Simulation summary

formula & symmetry & lab value & method & result \\
\hline
Ni23CuSn4Ge2TeSe3 & P4mm & - & DFT (r2SCAN) & density 8.94 g/cm³; energy above competing phases 33 meV/atom; cohesive energy 4.34 eV/atom; states at Fermi level 0.41 per eV per atom \\
BiSI & P-3m1 & BiSI (Pnma): density 6.87 g/cm³ (298 K, X-ray) & rev-vdW-DF2 & density 6.25 g/cm³ \\